First-principles data

Task: estimate the r²SCAN+rVV10 result for one H2 molecule in organosilicate glass (SiCOH) with two methyl groups to three Si (modelled as Si27C18O45H54) (at one cell's bottleneck, centred 1.58 Å from the nearest atom of the undisturbed glass, closest contact H to H 2.11 Å, at the transition state) (remark: the glass is a bond-switching model).
Answer: total Bader charge of the molecule 0.00 e, bond length of the molecule 0.744 angstrom, largest single-atom displacement of the glass network 0.99 angstrom and glass deformation energy E_def 0.07 eV

Q: What does r²SCAN+rVV10 give for one H2 molecule in low-density SiO2 glass (at one cell's bottleneck, in a ring of 9 Si and 9 O atoms, centred 2.32 Å from the nearest atom of the undisturbed glass, closest contact H to O 2.15 Å, at the transition state) (remark: the glass is a bond-switching model)?
A: The total Bader charge of the molecule is 0.00 e, the bond length of the molecule is 0.741 angstrom, the largest single-atom displacement of the glass network is 0.24 angstrom and the glass deformation energy E_def is 0.06 eV.